bare Cu(111), bis(diethylamino)silane adsorbed on a full inhibitor layer of butanethiol (bound by BuSH → C4H9S* + ½ H2; 6.1 per nm²), 1.48 nm² cell by r²SCAN+rVV10 → shortest H(molecule)–H(inhibitor) distance 2.23 Å, vertical position of the precursor's Si atom relative to the topmost non-hydrogen atom of the unperturbed layer, positive above 5.0 Å, net charge of the adsorbed molecule by Bader charge analysis 0.00 e